[HSE06 ΔSCF] HfO2/SiO2 on Si0.5Ge0.5(001) strained to Si, Si atom (bonded to 4 Si at 2.35 to 2.37 Å; 2.8 Å from the defect's centre; 7.4 Å into the Si0.5Ge0.5 from the Si0.5Ge0.5/SiO2 interface at the channel's upper face) at interstitial H (charge -1; 7.2 Å into the Si0.5Ge0.5 from the Si0.5Ge0.5/SiO2 interface at the channel's upper face) in a stack (remark: atoms' shifts narrowly missed their lab check; one small model of the interface; the alloy is an ordered stand-in; the frozen core made Si's shifts 12% too large in test molecules): Si 2p binding energy minus its average over interior sites of the Si₀.₅Ge₀.₅ without the defect = -0.29 eV
[HSE06 ΔSCF] SiO₂ layer on the 4H-SiC(11̄00) surface, Si atom (bonded to 4 O at 1.58 to 1.81 Å; 3.9 Å from the defect's centre; 3.0 Å into the amorphous SiO2 from the interface) at an O vacancy (charge +1; spin moment 1 μB; 4.6 Å into the amorphous SiO2 from the interface) in a stack (remark: atoms' shifts narrowly missed their lab check; one small model of the interface; the mean of any spin-split line; atoms move off their sites; the frozen core made Si's shifts 12% too large in test molecules; includes this model's interface dipole; not converged with the cell's size): ΔEB(Si 2p) relative to the mean EB inside the 4H-SiC without the defect = 3.56 eV
[r2SCAN ΔSCF on HSE06 geometries] Si(001)–SiO₂ interface, Si atom (bonded to 1 C at 1.86 Å and 3 Si at 2.33 to 2.40 Å; bonded to the added C; 0.7 Å into the Si from the interface) at a Si dangling bond (backed by three Si, a model of the Pb1 centre) with added CH3 (charge 0; 0.5 Å into the amorphous SiO2 from the interface) in a stack (remark: atoms' shifts narrowly missed their lab check; one small model of the interface; the frozen core made Si's shifts 12% too large in test molecules): ΔEB(Si 2p) relative to the same atom in the defect-free system = -0.15 eV
[PBEsol ΔSCF on HSE06 geometries] SiO2 on Si3N4, Si atom (bonded to 3 N at 1.72 to 1.79 Å and 1 Si at 2.29 Å; bonded to the added Si; 6.2 Å into the amorphous Si3N4 from the interface) at interstitial Si (charge -2; 5.8 Å into the amorphous Si3N4 from the interface) in a stack (remark: atoms' shifts narrowly missed their lab check; one small model of the interface; includes a wider rearrangement of the stack; a bond of the stack has broken; the frozen core made Si's shifts 12% too large in test molecules): ΔEB(Si 2p) relative to the same atom in the defect-free system = -1.56 eV, initial-state contribution to the Si 2p core-level shift relative to the same atom without the defect = -1.36 eV, final-state (screening) contribution to the Si 2p binding energy shift relative to the same atom in the defect-free structure = -0.20 eV
[r2SCAN ΔSCF on HSE06 geometries] Si(111)–Si₃N₄ interface, Si atom (bonded to 3 N at 1.76 to 1.87 Å and 1 Si at 2.50 Å; 2.1 Å from the defect's centre; 1.1 Å into the amorphous Si3N4 from the interface) at an N vacancy (charge -1; 1.2 Å into the amorphous Si3N4 from the interface) in a stack (remark: atoms' shifts narrowly missed their lab check; one small model of the interface; the frozen core made Si's shifts 12% too large in test molecules; includes this model's interface dipole): Si 2p binding energy shift with respect to the average in the interior of defect-free silicon = 0.64 eV
[r2SCAN ΔSCF on HSE06 geometries] Si(001)–Si₄O₅N₂ interface, Si atom (bonded to 2 N at 1.84 to 1.85 Å and 2 Si at 2.35 to 2.54 Å; 1.5 Å from the defect's centre; 1.4 Å into the amorphous Si4O5N2 from the interface) at an N vacancy (charge +1; 1.6 Å into the amorphous Si4O5N2 from the interface) in a stack (remark: atoms' shifts narrowly missed their lab check; one small model of the interface; the frozen core made Si's shifts 12% too large in test molecules; includes this model's interface dipole): Si 2p binding energy shift with respect to the average in the interior of defect-free silicon = 2.55 eV
[HSE06 ΔSCF on r2SCAN geometries] 4H-CSi (#186), point defect Ptᵢ, 4H polytype, charge +2, atom: Si with 3 C at 1.80 to 1.99 Å and 1 Pt at 2.19 Å, 2.2 Å from the defect (remark: such values missed their lab check; the frozen core may make Si's shifts 10 to 20% too large): Si 2p binding energy shift with respect to the corresponding site in the pristine bulk = 1.21 eV, Si 2p core-level shift with respect to the site-averaged pristine bulk value = 1.19 eV
[r2SCAN ΔSCF on HSE06 geometries] Si(001)–Al₂O₃ interface, Si atom (bonded to 1 H at 1.51 Å, 1 O at 1.67 Å and 2 Si at 2.35 to 2.37 Å; bonded to the added H; 0.5 Å into the Si from the interface) at an O vacancy with added 2 H (charge 0; 0.2 Å into the Si from the interface) in a stack (remark: atoms' shifts narrowly missed their lab check; one small model of the interface; includes a wider rearrangement of the stack; the frozen core made Si's shifts 12% too large in test molecules): Si 2p binding energy shift with respect to the average in the interior of defect-free silicon = 1.24 eV
[r2SCAN ΔSCF on HSE06 geometries] pseudomorphic Si0.5Ge0.5 on Si(001), Si atom (bonded to 3 Si at 2.35 to 2.42 Å; 3.5 Å from the defect's centre; 3.4 Å into the Si from the interface) at a Si vacancy (charge -2; 3.4 Å into the Si from the interface) in a stack (remark: atoms' shifts narrowly missed their lab check; one small model of the interface; the frozen core made Si's shifts 12% too large in test molecules; includes this model's interface dipole): Si 2p binding energy minus its average over interior sites of the Si₀.₅Ge₀.₅ without the defect = -0.90 eV
[HSE06 ΔSCF] Si₃N₄/Al₀.₂₅Ga₀.₇₅N stack with interfaces on the polar Al₀.₂₅Ga₀.₇₅N faces, Si atom (bonded to 1 H at 1.42 Å and 3 N at 1.76 to 1.79 Å; 2.7 Å from the defect's centre; 2.2 Å into the amorphous Si3N4 from the interface at the metal face (0001) of Al0.25Ga0.75N) at interstitial H (charge -1; 0.9 Å into the amorphous Si3N4 from the interface at the metal face (0001) of Al0.25Ga0.75N) in a stack (remark: atoms' shifts narrowly missed their lab check; one small model of the interface; a bond of the stack has broken; the frozen core made Si's shifts 12% too large in test molecules): Si 2p chemical shift from the average binding energy in the bulk-like region of the amorphous Si₃N₄ in the absence of the defect = -1.30 eV
[r2SCAN ΔSCF on HSE06 geometries] SiO₂/GaN stack with interfaces on the polar GaN faces, Si atom (bonded to 3 O at 1.62 to 1.65 Å and 1 Si at 2.36 Å; 1.2 Å from the defect's centre; 5.0 Å into the amorphous SiO2 from the interface at the N face (000-1) of GaN) at an O vacancy (charge 0; 4.1 Å into the amorphous SiO2 from the interface at the N face (000-1) of GaN) in a stack (remark: atoms' shifts narrowly missed their lab check; one small model of the interface; the frozen core made Si's shifts 12% too large in test molecules): Si 2p chemical shift from the average binding energy in the bulk-like region of the amorphous SiO₂ in the absence of the defect = -0.94 eV
[PBEsol ΔSCF on HSE06 geometries] a-SiO₂/a-InGaZnO₄ stack (model 2), Si atom (bonded to 4 O at 1.58 to 1.77 Å; 3.1 Å from the defect's centre; 5.5 Å into the amorphous SiO2 from the interface) at an O vacancy with added H (charge +3; 4.6 Å into the amorphous SiO2 from the interface) in a stack (remark: atoms' shifts narrowly missed their lab check; one small model of the interface; includes a wider rearrangement of the stack; atoms move off their sites; the passivant doesn't stay bonded at the defect; a final state kept from drawing electrons into an empty level; the frozen core made Si's shifts 12% too large in test molecules): ΔEB(Si 2p) relative to the same atom in the defect-free system = 2.33 eV, initial-state contribution to the Si 2p core-level shift relative to the same atom without the defect = 2.50 eV, final-state (screening) contribution to the Si 2p binding energy shift relative to the same atom in the defect-free structure = -0.17 eV